Formula & Space group & Theory & Fermi-level DOS including spin-orbit effects [per eV per atom] \\
\hline
LaIr2Ga9 & #191 & r²SCAN & 0.21 \\